Simulation summary

* MgGeN2 (magnesium germanium nitride) (R3m), uniaxial ε_[0001] = +1%, ε⊥ = 0: PET-MAD-S 1.6 (machine-learned potential) minimum optical phonon frequency ω_min at the Γ point (imaginary modes negative) 170.5 cm⁻¹
* GaAlSe2 (P-6m2): vdW-DF2 minimum optical phonon frequency ω_min at the Γ point (imaginary modes negative) 20.36 cm⁻¹
* Ca2PF (Pmmn), +3% biaxial strain in the (001) plane, other dimensions held: PBEsol minimum optical phonon frequency ω_min at the Γ point (imaginary modes negative) 81.80 cm⁻¹
* Zr2Ru3In (P4/mmm): PET-MAD-S 1.6 (machine-learned potential) minimum optical phonon frequency ω_min at the Γ point (imaginary modes negative) 85.27 cm⁻¹
* CaMgZnAl (F-43m), at 4.5 gigapascals: PBEsol minimum optical phonon frequency ω_min at the Γ point (imaginary modes negative) 135.9 cm⁻¹
* GaAl2BAs4 (Pmm2): PET-OMat-S (machine-learned potential) minimum optical phonon frequency ω_min at the Γ point (imaginary modes negative) 70.10 cm⁻¹, Tr(κL)/3 at 300 K 27.13 W/m·K, κl,avg (300 K, no isotope scattering) 27.46 W/m·K
* Ti2MoAlN2 (Imm2), at 8 gigapascals: PET-MAD-S 1.6 (machine-learned potential) minimum optical phonon frequency ω_min at the Γ point (imaginary modes negative) 187.1 cm⁻¹
* Li4HF3 (Pm-3m): r²SCAN+D4 minimum optical phonon frequency ω_min at the Γ point (imaginary modes negative) 248.4 cm⁻¹, relative permittivity εr (electronic contribution, averaged over directions) 2.228, long-wavelength index of refraction (isotropic average) 1.493, birefringence Δn (ne − no) 0.000
* AuPt (Pmmn): PBEsol minimum optical phonon frequency ω_min at the Γ point (imaginary modes negative) 69.85 cm⁻¹
* Ruddlesden-Popper Ba2SnO4 (I4/mmm), +1.5% shear strain between [001] and [100]: r2SCAN minimum optical phonon frequency ω_min at the Γ point (imaginary modes negative) 90.64 cm⁻¹
* TiGaAl (P-6m2): LDA minimum optical phonon frequency ω_min at the Γ point (imaginary modes negative) 88.66 cm⁻¹
* alpha-cristobalite SiO2 (P41212), +2% biaxial strain in the (110) plane: r2SCAN minimum optical phonon frequency ω_min at the Γ point (imaginary modes negative) 30.84 cm⁻¹
* Sc2HfZn6 (P6/mmm): MACE-MPA-0 (machine-learned potential) minimum optical phonon frequency ω_min at the Γ point (imaginary modes negative) 88.29 cm⁻¹
* YCd2SbO6 (R3), in the YCd2AsO6 lattice: PBEsol minimum optical phonon frequency ω_min at the Γ point (imaginary modes negative) 91.00 cm⁻¹, relative permittivity εr (electronic contribution, averaged over directions) 4.527, long-wavelength index of refraction (isotropic average) 2.128, birefringence Δn (ne − no) -0.064
* PdPtNi2Ge2 (P4mm): PBEsol minimum optical phonon frequency ω_min at the Γ point (imaginary modes negative) 85.26 cm⁻¹, basal-plane resistivity due to electron-phonon scattering at 300 K 13.28 μΩ-cm, 300 K lattice-scattering resistivity along c 18.20 μΩ-cm, total EPC strength λ 0.137, conduction-electron mean free path at 300 K 19.58 nm
* Zr4ZnInN2 (P-6m2): SevenNet-0 (machine-learned potential) minimum optical phonon frequency ω_min at the Γ point (imaginary modes negative) 51.45 cm⁻¹
* NaBrF2 (P6_3/mmc): PBEsol minimum optical phonon frequency ω_min at the Γ point (imaginary modes negative) -32.55 cm⁻¹, relative permittivity εr (electronic contribution, averaged over directions) 2.439, long-wavelength index of refraction (isotropic average) 1.562
* CaY4 (I4/m): PET-OMAD-S (machine-learned potential) minimum optical phonon frequency ω_min at the Γ point (imaginary modes negative) 85.37 cm⁻¹
* CuGeBi (F-43m): LDA minimum optical phonon frequency ω_min at the Γ point (imaginary modes negative) 84.72 cm⁻¹
* BaCaAs2 (P-6m2), ε_[1-100] = -1%, uniaxial: HSE06 minimum optical phonon frequency ω_min at the Γ point (imaginary modes negative) 100.4 cm⁻¹
* L12 Ni3Co (Pm-3m), +0.8% (001) biaxial strain: MEAM (force field) minimum optical phonon frequency ω_min at the Γ point (imaginary modes negative) 215.2 cm⁻¹
* Ba2Hg (I4/mmm): MACE-MPA-0 (machine-learned potential) minimum optical phonon frequency ω_min at the Γ point (imaginary modes negative) 56.95 cm⁻¹
* K3In2Br5 (I4/mmm), +2.25% shear strain between [110] and [001]: PBEsol minimum optical phonon frequency ω_min at the Γ point (imaginary modes negative) 14.70 cm⁻¹
* BeMn4Se2Te3 (Cm), in the BeCd4Se2Te3 lattice: r2SCAN minimum optical phonon frequency ω_min at the Γ point (imaginary modes negative) 42.02 cm⁻¹
* ZrOHI (R-3m), at 8 GPa: HSE06+D3(BJ) minimum optical phonon frequency ω_min at the Γ point (imaginary modes negative) 75.70 cm⁻¹
* InCdGaF6 (P312), +3.6% (0001) biaxial strain: r2SCAN minimum optical phonon frequency ω_min at the Γ point (imaginary modes negative) 50.58 cm⁻¹, relative permittivity εr (electronic contribution, averaged over directions) 2.702, long-wavelength index of refraction (isotropic average) 1.644
* LiC2O2 (C2/m), +2% (010) biaxial strain: PBEsol minimum optical phonon frequency ω_min at the Γ point (imaginary modes negative) 86.98 cm⁻¹
* AgCuPS4 (I-4), -4.5% (001) biaxial strain: PET-OMAD-S (machine-learned potential) minimum optical phonon frequency ω_min at the Γ point (imaginary modes negative) 58.50 cm⁻¹
* fluorite-type PtSn2 (Fm-3m): HSE06 minimum optical phonon frequency ω_min at the Γ point (imaginary modes negative) 132.7 cm⁻¹
* CoSi (cobalt monosilicide) (Pnma), +2.4% (001) biaxial strain, out-of-plane dimension fixed: GFN1-xTB (tight binding) (remark: doubtful: it relaxed to a cell whose proportions differ from the given one's by over 8%) minimum optical phonon frequency ω_min at the Γ point (imaginary modes negative) 107.0 cm⁻¹
* Cu2CdPbSTe3 (Cm): SevenNet-0 (machine-learned potential) minimum optical phonon frequency ω_min at the Γ point (imaginary modes negative) 30.86 cm⁻¹
* orthorhombic copper metagermanate (Pmma), ε_[010] = -0.5%, uniaxial: CHGNet 0.3.0+D3(BJ) (machine-learned potential) (remark: not the ground state) minimum optical phonon frequency ω_min at the Γ point (imaginary modes negative) 44.69 cm⁻¹